Simulation summary

MnHf4 in I4/m by r2SCAN (remark: without LO-TO splitting) => highest phonon wavenumber at q = 0 (without LO–TO splitting) 220 cm^-1
RuWSiGe3 in Cm by PBEsol (remark: without LO-TO splitting) => highest phonon wavenumber at q = 0 (without LO–TO splitting) 336 cm^-1
ZnCu2GeSe4 in I-4 by r2SCAN (remark: without LO-TO splitting) => highest phonon wavenumber at q = 0 (without LO–TO splitting) 256 cm^-1
Ag3AsSe4 in P-43m by HISS (remark: without LO-TO splitting) => highest phonon wavenumber at q = 0 (without LO–TO splitting) 283 cm^-1
Co3IrSi4 in R3 by r2SCAN (remark: without LO-TO splitting) => highest phonon wavenumber at q = 0 (without LO–TO splitting) 439 cm^-1
LaCoGe3 in I4mm by r2SCAN (remark: without LO-TO splitting) => highest phonon wavenumber at q = 0 (without LO–TO splitting) 273 cm^-1
CoTeI in Pmmn, ε_[100] = +1.6%, uniaxial by r²SCAN+rVV10 (remark: without LO-TO splitting) => highest phonon wavenumber at q = 0 (without LO–TO splitting) 254 cm^-1
MgKRbH4 in I4mm, at 5 gigapascals by r2SCAN (remark: without LO-TO splitting) => highest phonon wavenumber at q = 0 (without LO–TO splitting) 1347 cm^-1